Ti (space group P63/mmc), γ-line for a rigid shift of 1/3[1-100] on the (0001) plane, under 2% compressive biaxial strain in the plane; r2SCAN; magnitude of the slip vector: 1.661 angstrom